According to DFT (r2SCAN), V3Mo8 in C2/m has a Fermi-level density of states of 0.51 per eV per atom.
At the DFT (r2SCAN) level, YSc₂Ir₃ in P4/mmm, tetragonal shows a Fermi-level density of states of 0.29 per eV per atom.
At the DFT (r2SCAN) level, CrAu12Zn3 in P4/mmm shows a Fermi-level density of states of 0.32 per eV per atom.
At the DFT (r2SCAN) level, Ir₂VGa in P4/mmm, tetragonal shows a Fermi-level density of states of 0.39 per eV per atom.
According to DFT (r2SCAN), MgZnGa in P6̄m2, hexagonal has a Fermi-level density of states of 0.28 per eV per atom.
According to DFT (r2SCAN), Cu₂Au₄Ga in I4/mmm, tetragonal has a Fermi-level density of states of 0.31 per eV per atom.
At the DFT (r2SCAN) level, YPd₇P₂ in I4/mmm, tetragonal shows a Fermi-level density of states of 0.44 per eV per atom.
At the DFT (r2SCAN) level, La₃Fe₂Cu₂Si₄ in Immm, orthorhombic shows a Fermi-level density of states of 0.49 per eV per atom.
According to DFT (r2SCAN), Li₂Ca in Fd3̄m, cubic has a Fermi-level density of states of 0.72 per eV per atom.
According to DFT (r2SCAN), CaLa₅Ir₄ in C2/m, monoclinic has a Fermi-level density of states of 0.46 per eV per atom.
According to DFT (r2SCAN), Ca₂ZnGa₂ in C2/m, monoclinic has a Fermi-level density of states of 0.62 per eV per atom.
According to DFT (r2SCAN), Nb2VRu3 in Pmma has a Fermi-level density of states of 0.68 per eV per atom.
At the r²SCAN+rVV10 level, Tl₃AmSe₃ in P2₁/m, monoclinic shows a Fermi-level density of states of 0.38 per eV per atom.
At the DFT (r2SCAN) level, CaAu₂In₅ in Immm, orthorhombic shows a Fermi-level density of states of 0.30 per eV per atom.
According to DFT (r2SCAN), SrPb3 in Pm-3m has a Fermi-level density of states of 0.25 per eV per atom.
According to r²SCAN+rVV10, PuSn₂I₆ in C2/m, monoclinic has a Fermi-level density of states of 0.14 per eV per atom.